[HSE12s] Ba3 Pd2 Zn4 [C2/m, monoclinic], point defect Ni_Zn (next to 1 Pd and 2 Zn), 1 out of 12: density of states within about 0.4 eV of the Fermi energy = 0.514 states/eV per atom
[optB86b-vdW] Ba2CaMg3 [P4/mmm], Zr substituting for Ca, 25% Zr: density of states within about 0.4 eV of the Fermi energy = 1.004 states/eV per atom
[SCAN+rVV10] Hf1 O8 Si1 Ti2 [Cmm2, orthorhombic], point defect Bi_Ti (site 2 of 2), 1 out of 4: calculated energy gap between occupied and unoccupied states = 0.000 eV
[OFR2] RuPt2Al4 [C2/m]: density of states within about 0.4 eV of the Fermi energy = 0.287 states/eV per atom
[HISS] Sb2S2Te [R3m], sheet, 1 layer (remark: doubtful): VBM depth below vacuum = 5.47 eV
[GGA-PBEsol] Pb2Sn2SeTe3 [R-3m], (10-10) surface, 5.1 Å film: electron affinity = 4.15 eV
[HSE] Mg4 Pt1 Sn1 [R-3m, rhombohedral]: formation energy from the elements = -0.41 eV atom⁻¹
[r²SCAN] Au1 C2 Rb1 [P4/mmm, tetragonal], (110) surface, slab thickness = 15.8 Å: VBM depth below vacuum = 4.78 eV
[GGA-PBEsol] Al2 Ni1, thin (100)-oriented layer, film thickness ca. 8 Å, Miller indices {100} in the underlying tetragonal lattice, Si substitution at the outermost Al positions: E_vac − E_F = 4.59 eV
[HSE] RbMn3Cr2S8 [C2/m] (remark: doubtful: the run may have ended in a false, metastable or unconverged electronic or spin state): largest atomic spin magnetic moment = 3.812 Bohr magnetons
[DD-r2SCANH] Sr2Nb2O7 [C2/m], neutral Nb vacancy, 33-atom cell: calculated widest band gap in the vicinity of the Fermi level = 4.683 eV, calculated energy gap between occupied and unoccupied states = 4.683 eV, M_tot per cell = 3 Bohr magnetons, largest atomic spin magnetic moment = 0.873 Bohr magnetons; vs expt.: undoped Sr2Nb2O7 ((110) layered perovskite, Cmc21): band gap 4.1 eV
[rev-vdW-DF2] S4 Se6 Sn3 Ti2 [Cm, monoclinic], freestanding sheet, 2L (remark: doubtful): electron affinity = 5.71 eV
[r2SCAN+SOC] Mg3 Pt4 Zn1 [I4/mmm, tetragonal], neutral point defect Mg_Zn, 32-site supercell: density of states within about 0.4 eV of the Fermi energy = 0.230 states/eV per atom
[r2SCAN+rVV10] monoclinic zinc tungstate, point defect As_W, 1 out of 4: M_tot per cell = 1 Bohr magnetons, largest atomic spin magnetic moment = 0.245 Bohr magnetons
[PET-MAD-S 1.6 (machine-learned potential)] Fr1 Rb1 Sb3 [Fmmm, orthorhombic], point defect P_Sb (site 1 of 2), 1 out of 18: ΔE_sub = 0.13 eV
[GAM] Ge3 Te4 [C2/m, monoclinic]: density of states within about 0.2 eV of the Fermi energy = 0.412 states/eV per atom
[HISS] Mg3ZnO4 [P4/nmm], (100) surface, 6.0 Å film: VBM depth below vacuum = 5.96 eV
[MACE-MPA-0 (machine-learned potential)] C4 Ta3 Ti1 [R-3m, rhombohedral]: formation energy from the elements = -0.73 eV atom⁻¹
[r²SCAN] Cl2 Cu1 F1 Rb1 [I4/mcm, tetragonal], point defect S_F, 1 out of 6: density of states within about 0.4 eV of the Fermi energy = 0.310 states/eV per atom
[PET-OMat-S (machine-learned potential)] Ni9Al2Ga [P4/mmm]: volume = 11.3 Å³ per atom
[GGA-PBEsol] Al4 Cu1 Ti5 [P4/mmm, tetragonal], neutral point defect Vac_Cu, 40 atoms per supercell, pure elements as reference: E_f = 1.81 eV
[r²SCAN] As2 La4 O4 P2 Pd3 Pt1 [Fmm2, orthorhombic]: density = 7.616 g/cm^3, average distance from each atom to its closest neighbor = 2.403 Å, a-axis lattice constant = 8.403 Å, cell length b = 8.421 Å, unit-cell parameter c = 16.59 Å, average distance from Pd to its 4 nearest neighbors = 2.453 Å
[BEEF-vdW] epsilon-tungsten semicarbide, (11-20) surface, slab thickness = 5.2 Å (remark: doubtful: it includes the strain energy of another functional's geometry): E_surf = 3.32 J m⁻²
[GGA-PBEsol] NaHClBr [Cm], Te substituting for Br, 1 in 9: M_tot per cell = 1.003 Bohr magnetons, largest atomic spin magnetic moment = 0.425 Bohr magnetons
[r2SCAN+D3(BJ)] F1 Li1 O4 Si1 Sr2 [P21/m, monoclinic], point defect Na_Li, 1 out of 4: ΔE_sub = 0.79 eV
[r2SCAN+D3(BJ)] As7 Ga6 In1 [R3m, rhombohedral], neutral point defect Vac_Ga (site 1 of 6), 42 atoms per supercell, pure elements as reference: E_f = 3.64 eV
[GGA-PBEsol] Pt3PdTe8 [C2/m]: density of states within about 0.4 eV of the Fermi energy = 0.405 states/eV per atom
[r2SCAN+rVV10] Al2 In1 N4 Sc1 [C2/m, monoclinic], point defect Cd_Al, 1 out of 8: M_tot per cell = 0.996 Bohr magnetons, largest atomic spin magnetic moment = 0.136 Bohr magnetons
[HSE] Ga4 Pt1 Ru2 [I4/mmm, tetragonal], point defect Cu_Pt, 1 out of 4: density of states within about 0.4 eV of the Fermi energy = 0.260 states/eV per atom
[MS0] Ca1 In1 Mg1 Zn4 [I-4m2, tetragonal] (remark: doubtful: it includes the strain energy of another functional's geometry): ΔH_mix relative to CaMg2Zn4 (I4/mmm) and CaIn2Zn4 (I4/mmm) = -31.62 meV atom⁻¹
[MS1] Hf1 Mo1 Se8 Sn2, freestanding sheet: E_vac − E_F = 5.61 eV
[HSE12s] MoTlOCl4 [C2], sheet, 1 layer: largest atomic spin magnetic moment = 0.510 Bohr magnetons